{"compound": "hydroxylated MgO(111) substrate with 13.1 × 10¹⁴ bridging OH groups/cm²", "system": "surface O atom (bonded to H and 3 Mg, and to Mg of the adsorbate; donating an H bond to O; 0.3 Å above the adsorbate-free surface's top heavy atom) beside the adsorbed product of the step O-H* + O-Mg(C5H5)* → (O)2Mg* + CpH (earlier: MgCp2 binds at O-H and loses Cp as CpH), adsorption density 1.09 nm⁻²", "method": "PBEsol ΔSCF on r2SCAN+rVV10 geometries", "remark": "its lab check passed, but had no case like this; the product may have lower forms", "O 1s binding energy (referenced to the vacuum level of the adsorbate-free surface, calibrated to one measured line) [eV]": 534.84, "O 1s CLS relative to the substrate component [eV]": 2.48}
{"compound": "amorphous ZrO2 sandwiched between TiN(001) electrodes with 5.2 additional O atoms/nm²", "system": "O atom (bonded to 2 Zr at 1.91 to 2.00 Å with an angle of 160°; 4.3 Å into the amorphous ZrO2 from the electrode's outer plane) in a stack", "method": "LAK ΔSCF on r2SCAN geometries", "remark": "atoms' shifts narrowly missed their lab check; one small model of the interface; the oxide's binding energies are probably too high", "O 1s core-level binding energy referenced to EF and calibrated against one experimental peak [eV]": 529.53}
{"compound": "clean RuAl(110)", "system": "O atom (bonded to C, and to Al and Ru of the surface) of intact adsorbed acetic acid, adsorption density 1.00 nm⁻²", "method": "r2SCAN ΔSCF on r2SCAN+rVV10 geometries", "remark": "its lab check passed, but had no case like this", "O 1s core-level binding energy relative to EF (calibrated against one experimental peak) [eV]": 531.47}
{"compound": "hydroxylated alpha-phase Al2O3 (0001) with 15.3 × 10¹⁴ bridging OH groups per cm²", "system": "surface O atom (bonded to H and 2 Al, and to Zr of the adsorbate; donating 2 H bonds to O; 0.1 Å above the adsorbate-free surface's top heavy atom) beside intact adsorbed Zr(NEtMe)4, adsorption density 0.73 nm⁻²", "method": "HSE06 ΔSCF on r2SCAN+rVV10 geometries", "remark": "its lab check passed, but had no case like this", "O 1s binding energy (referenced to the vacuum level of the adsorbate-free surface, calibrated to one measured line) [eV]": 535.43, "O 1s CLS relative to the substrate component [eV]": 1.27}
{"compound": "gaseous hydrogen peroxide (H2O2)", "system": "O atom (bonded to H and O; one of 2 alike), isolated molecule", "method": "RPBE ΔSCF on r2SCAN+rVV10 geometries", "vacuum-referenced O 1s core-level binding energy calibrated against one experimental peak [eV]": 540.85, "ΔBE(O 1s) vs. gas-phase H2O (reference O bonded to 2 H) [eV]": 0.95}
{"compound": "TiN(001)/a-HfO2/TiN(001) stack", "system": "O atom (bonded to 3 Hf at 2.07 to 2.18 Å; 4.1 Å into the amorphous HfO2 from the electrode's outer plane) in a stack", "method": "r2SCAN ΔSCF", "remark": "atoms' shifts narrowly missed their lab check; one small model of the interface; the stack has a lower, rebuilt form; the oxide's binding energies are probably too high", "O 1s core-level binding energy referenced to EF and calibrated against one experimental peak [eV]": 531.17}
{"compound": "bare monoclinic ZrO2(-111)", "system": "surface O atom (bonded to 2 Zr, and to C of the adsorbate; 0.1 Å above the adsorbate-free surface's top heavy atom) beside intact adsorbed hexafluoroacetylacetone (enol), coverage 0.75 per nm²", "method": "PBEsol ΔSCF on r2SCAN+rVV10 geometries", "remark": "its lab check passed, but had no case like this; at best metastable, as a reacted form is lower", "O 1s binding energy (referenced to the vacuum level of the adsorbate-free surface, calibrated to one measured line) [eV]": 536.68, "O 1s CLS relative to the substrate component [eV]": 1.34}
{"compound": "amorphous Al2O3 between TiN(001) electrodes with 5.2 more O per nm²", "system": "O atom (bonded to 1 Ti at 1.79 Å and 2 Al at 1.93 to 1.97 Å; 3.0 Å from the defect's centre; 1.9 Å into the amorphous Al2O3 from the electrode's outer plane) at O on N's site (in the electrode's outer plane) in a stack", "method": "PBEsol ΔSCF on r2SCAN geometries", "remark": "atoms' shifts narrowly missed their lab check; one small model of the interface; the stack has a lower, rebuilt form; the oxide's binding energies are probably too high", "O 1s core-level binding energy referenced to EF and calibrated against one experimental peak [eV]": 530.18}
{"compound": "clean TiN(100)", "system": "O atom (bonded to C, and to Ti of the surface; O-C 1.22 Å, O-surface Ti 2.14 Å; one of 2 alike) of intact adsorbed tricarbonyl(2,3-dimethylbutadiene)ruthenium, adsorption density 0.86 nm⁻²", "method": "PBEsol ΔSCF on r2SCAN+rVV10 geometries", "remark": "its lab check passed, but had no case like this", "O 1s core-level binding energy relative to EF (calibrated against one experimental peak) [eV]": 532.37}
{"compound": "Ru(0001)-(2×2) with 0.25 ML of O in hcp sites", "system": "surface O atom (bonded to Ru, and to P of the adsorbate; 0.9 Å above the adsorbate-free surface's top heavy atom) beside reacted PCl3 (split into ClP (on O and Ru) and 2 × Cl (on Ru)), adsorption density 0.99 nm⁻²", "method": "RPBE ΔSCF on r2SCAN+rVV10 geometries", "remark": "its lab check passed, but had no case like this; other products may be lower", "O 1s core-level binding energy relative to EF (calibrated against one experimental peak) [eV]": 529.75}
{"compound": "clean amorphous InGaZnO4 surface", "system": "surface O atom (bonded to Ga, Zn and In; 2.1 Å below the surface's top heavy atom)", "method": "r2SCAN ΔSCF on r2SCAN+rVV10 geometries", "remark": "its lab check passed, but had no case like this; one small patch, and a learned potential made the glass", "vacuum-referenced O 1s core-level binding energy calibrated against one experimental peak [eV]": 536.50, "O 1s CLS relative to the substrate component [eV]": 0.47, "O 1s BE shift from the substrate line (initial-state part only) [eV]": 0.35, "O 1s core-level shift from the substrate line (final-state part only) [eV]": 0.12}
{"compound": "α-cristobalite SiO2(101) with 4.9 single silanols per nm²", "system": "O atom (in C4H10AlO; bonded to C and Al; accepting an H bond from O) of the adsorbed product of the step O-H* + AlMe2(OiPr) → O-AlMe(OiPr)* + CH4, coverage 0.61 per nm²", "method": "HSE06 ΔSCF on r2SCAN+rVV10 geometries", "remark": "its lab check passed, but had no case like this; the product may have lower forms", "O 1s binding energy (referenced to the vacuum level of the adsorbate-free surface, calibrated to one measured line) [eV]": 536.70, "O 1s CLS relative to the substrate component [eV]": -1.25}
{"compound": "bare (100)-oriented silicon surface with asymmetric dimers in a primitive (2×2) pattern", "system": "O atom (bonded to C, and to Si of the surface) of intact adsorbed CO2, adsorption density 0.85 nm⁻²", "method": "r2SCAN ΔSCF on r2SCAN+rVV10 geometries", "O 1s binding energy (referenced to the vacuum level of the adsorbate-free surface, calibrated to one measured line) [eV]": 536.51}
{"compound": "clean monoclinic HfO2(001) surface", "system": "O atom (in C2H3O; bonded to C, and to Hf of the surface) of reacted acetic acid (split into C2H3O (on Hf and O) and OH (on Hf)), adsorption density 0.95 nm⁻²", "method": "HSE06 ΔSCF on r2SCAN+rVV10 geometries", "remark": "its lab check passed, but had no case like this; the surface is metastable, as it has a lower form; other products may be lower", "O 1s binding energy (referenced to the vacuum level of the adsorbate-free surface, calibrated to one measured line) [eV]": 538.13, "O 1s CLS relative to the substrate component [eV]": 2.08}
{"compound": "a-Si3N4 surface at coverages of 4.3 nm⁻² for NH2 and 4.3 nm⁻² for NH", "system": "O atom (bonded to O, and to N of the surface) of intact adsorbed O3, adsorption density 0.86 nm⁻²", "method": "PBEsol ΔSCF on r2SCAN+rVV10 geometries", "remark": "its lab check passed, but had no case like this; one small patch, and a learned potential made the glass; the surface is metastable, as it has a lower form; at best metastable, as a reacted form is lower; less sure, as electrons probably drifted into a level that the hole pulls down", "O 1s binding energy (referenced to the vacuum level of the adsorbate-free surface, calibrated to one measured line) [eV]": 537.37}
{"compound": "orthorhombic Hf0.5Zr0.5O2(100) on amorphous SiO2", "system": "mean line of the regular O atoms inside the orthorhombic Hf0.5Zr0.5O2 in a stack", "method": "HSE06 ΔSCF", "remark": "one small model of the interface; the alloy is an ordered stand-in", "core-level O 1s binding energy (from the valence band maximum of orthorhombic Hf0.5Zr0.5O2, calibrated to one measured line) [eV]": 527.29}